DFT results

[rev-vdW-DF2//r2SCAN+rVV10] GaAs(110) + 1.5 Cl/nm² (adsorbed on the bare surface), 1.35 nm² slab cell (remark: r2SCAN+rVV10 missed its lab check on level shifts): vacuum level shift relative to the unmodified surface, referenced to the electrostatic potential deep in the slab = 0.42 eV
[B2GP-PLYP-D3(BJ)//ωB97X-D3(BJ)] gas-phase ReO2(NH2) fragmentation yielding ReO2 and NH2 (remark: not checked against measurements): energy required to break the bond at T = 0 K = 4.82 eV
[optB88-vdW//rev-vdW-DF2] reaction AlCpCl* → Al(Cp)* + Cl* on Al/Sc-terminated Al3Sc(111) (remark: this method puts whole depositions too far uphill): reaction energy E_rxn, non-interacting separate adsorbates = -0.01 eV
[ωB97M-V/C-PCM//B3LYP-D4] Si-N bond scission by aqueous H3PO4 in Si(NHSiH3)3-NH2 (a model cluster for Si3N4), associative pathway, 3 additional explicit waters, etchant concentration 1 mol/L (remark: this method missed its lab check; ωB97M-V's Si-N barriers are far below those from measured etch rates): effective activation Gibbs energy at 25 °C (maximum rise above the lowest preceding minimum, reactants included) = 32.3 kJ mol⁻¹, log10 of the per-bond transition state theory rate in s⁻¹ at 25 °C in 1 M etchant = 7.1
[DFT (r2SCAN)] a regular Si-Si bond with added 2 F near the interface of SiO2 on Si(001) (model 3), 1.6 Å into the Si from interface 1 (remark: one site in one model; shallow levels aren't counted): most stable charge state over the full Si bandgap = 0.00 e
[scalar-relativistic Hartree-Fock] isolated neutral Ar–W atom pair, lowest state found, impact parameter b = 0, vs. E_cm (remark: not checked against measurements; lacks spin-orbit coupling, which matters here): minimum approach distance at an energy of 1 eV = 2.488 angstrom, minimum approach distance at an energy of 3 eV = 2.094 angstrom, minimum approach distance at an energy of 10 eV = 1.736 angstrom, minimum approach distance at an energy of 30 eV = 1.420 angstrom, minimum approach distance at an energy of 100 eV = 1.100 angstrom
[DFT (PBEsol)] α-cristobalite SiO2(101) with 4.9 single silanols per nm², band of the umbrella of CH3 bonded to C (one mode per cell) at the reacting site after the step O-H* + Si(nPr)Cl3 → O-Si(nPr)Cl2* + HCl, 1.6 nm² cell (remark: such values missed their lab check in r2SCAN+rVV10; the product may have lower forms): harmonic normal-mode frequency = 1338 cm^-1
[CCSD(T)//ωB97X-D3(BJ)] gas-phase dissociative ionization e⁻ + SiMeBr → SiBr + CH3⁺ + 2 e⁻ (remark: not checked against measurements): 0 K thermochemical limit for the reaction = 12.87 eV
[hybrid DFT (HSE06)] vacant Ga site holding 2 added H near the interface between amorphous Al2O3 and the amorphous InGa3Zn2O8 beneath it, in the amorphous InGa3Zn2O8, 2.2 Å away from interface 1 (remark: one site in one model): net spin moment of the cell at charge +2 = 1 Bohr magnetons, maximum Hirshfeld spin moment on a single atom (O), charge state +2 = 0.58 Bohr magnetons
[harmonic transition-state theory on rev-vdW-DF2] the reaction CH2CHC* → CHCHC* + H* on Si-terminated TiSi(210) (axes b < c < a) (remark: this method missed its lab check on barriers): base-10 logarithm of the forward reaction rate constant in s⁻¹ at 200 °C = 5.1, base-10 logarithm of the forward reaction rate constant in s⁻¹ at 300 °C = 6.3, base-10 logarithm of the forward reaction rate constant in s⁻¹ at 400 °C = 7.3, log10 k_b (s⁻¹ per site, unit coverages) at 300 °C = 6.4
[DFT (r2SCAN)] polar orthorhombic (Pca21) Hf0.5Zr0.5O2 with Y on 3.12% of the cation sites, Gd on 3.12% of the cation sites and compensating vacancies on 1.56% of the O sites, stress-free, one quasi-random Hf15Zr15YGdO63 cell (remark: not checked against measurements): polycrystalline bulk modulus in the Hill approximation = 206 GPa, isotropic aggregate shear modulus, (G_V + G_R)/2 = 102 GPa
[HSE06 ΔSCF on r2SCAN+rVV10 geometries] am-Al2O3 with a surface OH concentration of 7.2 per nm², O atom (in C2H4O; bonded to C, and to 2 Al of the surface) of reacted MeCHO (bonded to the surface, from which H2O came loose), surface coverage 0.90 nm⁻² (remark: not checked against measurements; one small patch, and a learned potential made the glass; the surface is metastable, as it has a lower form; other products may be lower): core-level O 1s binding-energy shift (relative to O bonded to C in gaseous MeCHO) = -1.52 eV